When a neutral native O interstitial (O<sub>i</sub>) in In<sub>2</sub>MnFeO<sub>6</sub> [P-6m2] (30 atoms per supercell) is calculated with PBE (remark: not the ground state), the largest shift of a host atom is 0.304 Å.
When Sn<sub>2</sub>GeSi [R3m] is calculated with PET-OMat-S (machine-learned potential), the lowest optical phonon at the zone centre (negative if imaginary) is 42.95 cm⁻¹.
When a neutral Sb-on-As antisite defect (Sb<sub>As</sub>) (next to 3 In and 3 Sb) in SbIn<sub>2</sub>As<sub>3</sub> [P-6m2] (24 atoms per supercell) is calculated with WC, the density of states within about 0.4 eV of the Fermi level is 0.387 states/eV per atom.
Experiment gives the (110) surface of AlSb (F-43m) an electron affinity of 3.65 eV (single crystal, (110) face, photoelectric threshold minus gap). We ran RPBE+D3 on zincblende AlSb (110) (13.1 Å thick) and found that its electron affinity is 3.87 eV.